{"compound": "BiNa3Pm2Se6", "space_group": "No. 12", "method": "r²SCAN+rVV10", "nearest neighbours (Bi–Se) [Å]": 2.94, "nearest neighbours (Pm–Se) [Å]": 2.94, "nearest neighbours (Na–Se) [Å]": 3.00}
{"compound": "CuDySn", "space_group": "No. 186", "method": "r2SCAN meta-GGA", "nearest neighbours (Cu–Sn) [Å]": 2.69, "nearest neighbours (Dy–Cu) [Å]": 2.89}